First-principles data

According to DFT (r2SCAN), CuGa₂AsS₂ (space group I4̄m2) has a static dielectric constant of 12.1.

According to r²SCANh, ZnAl₂GeN₄ (space group Pmn2₁) has a static dielectric constant of 8.7.

According to r²SCAN+rVV10, CaBi₂Te₄ (space group R3̄m) has a static dielectric constant of 36.7.

According to HSEsol, Ca₂PdH₄ (space group I4/mmm) has a static dielectric constant of 16.1.

At the r²SCANh level, lanthanum heptatantalate (LaTa₇O₁₉) (space group P6̄c2) shows a static dielectric constant of 37.4.

At the r²SCAN+U, with HSE06's ε∞ level, Fe₄O₅ (space group Cmcm) shows a static dielectric constant of 23.2.

At the DFT (r2SCAN) level, La2SiO5 (space group P21/c) shows a static dielectric constant of 14.6.

At the r²SCANh level, LiBi₃O₆ (space group R3) shows a static dielectric constant of 29.9.

At the HSEsol level, In₂AlN₃ (space group Cmc2₁) shows a static dielectric constant of 10.2.

At the hybrid DFT (HSE06) level, CaDy₂S₄ (space group I4̄2d) shows a static dielectric constant of 20.8.

At the B3LYP level, ordered Mg₀.₅Zn₀.₅O (space group P3m1) shows a static dielectric constant of 7.1.

According to DFT (r2SCAN), Ga₂Si₂O₇ (space group C2/c) has a static dielectric constant of 7.5.

According to r²SCAN+rVV10, Ag₂BeSnS₄ (space group I4̄2m) has a static dielectric constant of 9.4.

At the r²SCANh level, RbCuO₂ (space group Cmcm) shows a static dielectric constant of 6.0.

According to PBE0, geikielite (magnesium titanium trioxide) has a static dielectric constant of 18.1. When it is measured, the static permittivity is 16.

According to DFT (r2SCAN), Na₃CuO₂ (space group Ibam) has a static dielectric constant of 6.9.